crystal, space group, functional, remark, result
(112) D022 niobium trialuminide surface, -, RPBE, -, H adsorption energy (RPBE) -0.40 eV
CsBe2Al2SbTe4, P-421m, HSE06+D3, -, cell volume per atom 27.7 Å3/atom
LaYO2, C2/m, r2SCAN, the magnetic order is undecided, net magnetization 0.11 Bohr magnetons per atom
Pt4CuAl, Cm, LDA, -, formation energy per atom -0.49 eV atom⁻¹